Computed values

Task: estimate the GFN1-xTB (tight binding) result for monoclinic GeN₈Si₅ [Pm, monoclinic] (+1% biaxial strain in the (001) plane).
Answer: E_strain 2.311 meV per atom and average in-plane stress (tensile positive) 3.161 GPa

Q: What does PET-OMAD-S (machine-learned potential) give for trigonal AlN₂W [P3m1, trigonal] (+2.4% biaxial strain in the (0001) plane, other dimensions held)?
A: The E_strain is 22.74 meV per atom and the average in-plane stress (tensile positive) is 11.56 GPa.

Task: estimate the GGA-PBEsol result for 2H-CSi [P6₃mc, hexagonal] (-2% biaxial strain in the (11-20) plane).
Answer: E_strain 15.58 meV per atom and average in-plane stress (tensile positive) -11.54 GPa

Q: What does PET-OMat-S (machine-learned potential) give for HgZnSnS4 [I-4] (-4.5% uniaxial strain along [110])?
A: The E_strain is 6.574 meV per atom and the uniaxial normal stress (compression negative) is -1.841 GPa.

Q: What does GGA-PBEsol give for monoclinic GeN₂OSi [Cc, monoclinic] (+1% biaxial strain in the (001) plane)?
A: The E_strain is 1.910 meV per atom and the average in-plane stress (tensile positive) is 2.488 GPa.

Q: What does r²SCAN+rVV10 give for epsilon-FeSi (+2% biaxial strain in the (111) plane, other dimensions held)?
A: The E_strain is 15.20 meV per atom and the average in-plane stress (tensile positive) is 11.05 GPa.

Task: estimate the EAM (force field) result for tetragonal Ag₁₃Mg₃ [P4mm, tetragonal] (-1% biaxial strain in the (001) plane).
Answer: E_strain 0.643 meV per atom and average in-plane stress (tensile positive) -0.624 GPa

Task: estimate the PET-MAD-S 1.6 (machine-learned potential) result for AlNZr₂ MAX phase (+2% biaxial strain in the (0001) plane).
Answer: E_strain 11.28 meV per atom and average in-plane stress (tensile positive) 5.242 GPa

Q: What does PBE+D3(BJ) give for trigonal STeZn₂ [P3m1, trigonal] (-1.5% biaxial strain in the (11-20) plane)?
A: The E_strain is 3.750 meV per atom and the average in-plane stress (tensile positive) is -1.617 GPa.

Q: What does LDA give for rhombohedral BiSbSe₂Te [R3m, rhombohedral] (+1.5% biaxial strain in the (0001) plane)?
A: The E_strain is 3.286 meV per atom and the average in-plane stress (tensile positive) is 1.227 GPa.

Q: What does PET-OMat-S (machine-learned potential) give for orthorhombic Pb₃Se₂Te [Immm, orthorhombic] (-2.4% uniaxial strain along [010])?
A: The E_strain is 6.178 meV per atom and the uniaxial normal stress (compression negative) is -2.724 GPa.

Task: estimate the rigid-ion Morse (force field) result for cubic BaO₆SrZr₂ [Fm3̄m, cubic] (+0.8% biaxial strain in the (111) plane).
Answer: E_strain 1.703 meV per atom and average in-plane stress (tensile positive) 2.322 GPa

Q: What does r²SCAN give for L12 Au₃Pt [Pm3̄m, cubic] (+0.5% uniaxial strain along [111])?
A: The E_strain is 0.140 meV per atom and the uniaxial normal stress (compression negative) is 0.478 GPa.

Task: estimate the PBEsol+D3 result for monoclinic Mg₅O₆Zn [C2/m, monoclinic] (-3% biaxial strain in the (001) plane, other dimensions held).
Answer: E_strain 23.87 meV per atom and average in-plane stress (tensile positive) -14.61 GPa

Task: estimate the PET-MAD-S 1.6+D3(BJ) (machine-learned potential) result for 10H-SZn [P6₃mc, hexagonal] (-1.5% uniaxial strain along [11-20], other dimensions held).
Answer: E_strain 1.851 meV per atom and uniaxial normal stress (compression negative) -2.028 GPa

Task: estimate the LDA result for a nanosheet of NbS₄V (+2% uniaxial strain along a shortest lattice vector, other dimensions held) (remark: doubtful).
Answer: E_strain 4.234 meV per atom and in-plane uniaxial stress (+ tensile, − compressive) 2.122 N/m

Task: estimate the MACE-MPA-0 (machine-learned potential) result for monoclinic Al₆N₅P [Cm, monoclinic] (-3% biaxial strain in the (001) plane, other dimensions held).
Answer: E_strain 25.24 meV per atom and average in-plane stress (tensile positive) -11.64 GPa

Q: What does PET-MAD-S 1.6 (machine-learned potential) give for rhombohedral HfO₃Zn [R3c, rhombohedral] (+1.5% shear strain between [11-20] and [0001])?
A: The E_strain is 0.705 meV per atom and the σ_shear is 1.266 GPa.

Q: What does EAM (force field) give for orthorhombic TiW [Cmmm, orthorhombic] (+1.6% biaxial strain in the (010) plane)?
A: The E_strain is 9.492 meV per atom and the average in-plane stress (tensile positive) is 5.506 GPa.

Q: What does PET-MAD-S 1.6 (machine-learned potential) give for hexagonal N₄Nb₂TaZr [P6̄m2, hexagonal] (-1.5% uniaxial strain along [0001])?
A: The E_strain is 4.063 meV per atom and the uniaxial normal stress (compression negative) is -7.879 GPa.

Task: estimate the PET-OMat-S+D3(BJ) (machine-learned potential) result for orthorhombic GeO₄Si [Cmmm, orthorhombic] (-2% uniaxial strain along [100]).
Answer: E_strain 5.365 meV per atom and uniaxial normal stress (compression negative) -10.12 GPa

Q: What does EAM (force field) give for rhombohedral Al₃CoNi [R3m, rhombohedral] (-3% biaxial strain in the (0001) plane)?
A: The E_strain is 28.09 meV per atom and the average in-plane stress (tensile positive) is -11.91 GPa.

Q: What does MACE-MPA-0+D3(BJ) (machine-learned potential) give for 3R-WS2 [R3m] (-1.6% uniaxial strain along [11-20])?
A: The E_strain is 3.720 meV per atom and the uniaxial normal stress (compression negative) is -4.288 GPa.

Task: estimate the MACE-MPA-0+D3(BJ) (machine-learned potential) result for trigonal HfS₄Zr [P3̄m1, trigonal] (-0.8% biaxial strain in the (0001) plane).
Answer: E_strain 1.596 meV per atom and average in-plane stress (tensile positive) -1.497 GPa